Al$_3$Ru$_2$ [I4/mmm], Cl bound to the Al vacancy, energetically preferred site on the aluminum sublattice, chlorine adjacent to 4 Ru and 5 Al | r2SCAN (remark: not checked against measurements) | ZPE-uncorrected E$_{bind}$(Cl_i–vacancy) with attraction taken as positive: 4.56 eV | binding energy E$_b$ between the vacancy and the Cl interstitial (zero-point vibrations included, positive if binding is favourable): 4.58 eV
ZrN [Fm-3m], Cl trapped at a vacancy of N, Cl next to 6 Zr and 12 N | r²SCAN+rVV10 on rescaled r²SCAN geometries (remark: not checked against measurements; the small cell strains the interstitial, raising its energy) | ZPE-uncorrected E$_{bind}$(Cl_i–vacancy) with attraction taken as positive: 5.63 eV | Cl–vacancy binding energy (relative to interstitial Cl, positive for attraction, with r2SCAN ZPE correction): 5.63 eV
titanium trialuminide [I4/mmm], Cl bound to the Ti vacancy, Cl with 3 Ti and 9 Al neighbors, one Al leaving its site to form the antisite Al_Ti | r²SCAN+rVV10 on rescaled r²SCAN geometries (remark: not checked against measurements) | ZPE-uncorrected E$_{bind}$(Cl_i–vacancy) with attraction taken as positive: 3.38 eV | Cl–vacancy binding energy (relative to interstitial Cl, positive for attraction, with r2SCAN ZPE correction): 3.40 eV
cobalt monoaluminide [Pm$\bar{3}$m], Cl bound to the Al vacancy, Cl adjacent to 8 Co and 1 Al | r²SCAN+rVV10 on rescaled r²SCAN geometries (remark: not checked against measurements; run without spin, though r2SCAN would give the crystal moments; the small cell strains the interstitial, raising its energy) | ZPE-uncorrected E$_{bind}$(Cl_i–vacancy) with attraction taken as positive: 5.61 eV | Cl–vacancy binding energy (relative to interstitial Cl, positive for attraction, with r2SCAN ZPE correction): 5.65 eV
AlMo$_3$ [Pm$\bar{3}$n], Cl bound to the Mo vacancy, Cl adjacent to 3 Al and 6 Mo | r²SCAN+rVV10 on rescaled r²SCAN geometries (remark: not checked against measurements) | ZPE-uncorrected E$_{bind}$(Cl_i–vacancy) with attraction taken as positive: 6.03 eV | Cl–vacancy binding energy (relative to interstitial Cl, positive for attraction, with r2SCAN ZPE correction): 6.06 eV
platinum dialuminide [Fm$\bar{3}$m], Cl bound to the Pt vacancy, Cl at a site neighboring 8 Al | r²SCAN+rVV10 on rescaled r²SCAN geometries (remark: not checked against measurements; a lower, broken-up form of the interstitial isn't counted) | ZPE-uncorrected E$_{bind}$(Cl_i–vacancy) with attraction taken as positive: 4.09 eV | Cl–vacancy binding energy (relative to interstitial Cl, positive for attraction, with r2SCAN ZPE correction): 4.10 eV
elemental ruthenium [P6$_3$/mmc], one chlorine atom captured by a single vacancy, Cl at a site neighboring 9 Ru | RPBE on rescaled r²SCAN geometries (remark: not checked against measurements; the small cell strains the interstitial, raising its energy) | ZPE-uncorrected E$_{bind}$(Cl_i–vacancy) with attraction taken as positive: 5.67 eV | Cl–vacancy binding energy (relative to interstitial Cl, positive for attraction, with r2SCAN ZPE correction): 5.71 eV
wolfram [Im$\bar{3}$m], one chlorine atom captured by a single vacancy, Cl at a site neighboring 9 W | PBEsol on rescaled r²SCAN geometries (remark: not checked against measurements) | ZPE-uncorrected E$_{bind}$(Cl_i–vacancy) with attraction taken as positive: 7.37 eV | Cl–vacancy binding energy (relative to interstitial Cl, positive for attraction, with r2SCAN ZPE correction): 7.42 eV
trinickel aluminide [Pm$\bar{3}$m], Cl bound to the Ni vacancy, Cl adjacent to 4 Ni and 4 Al | r²SCAN+rVV10 on rescaled r²SCAN geometries (remark: not checked against measurements; run without spin, though r2SCAN would give the crystal moments; the small cell strains the interstitial, raising its energy) | ZPE-uncorrected E$_{bind}$(Cl_i–vacancy) with attraction taken as positive: 3.67 eV | Cl–vacancy binding energy (relative to interstitial Cl, positive for attraction, with r2SCAN ZPE correction): 3.69 eV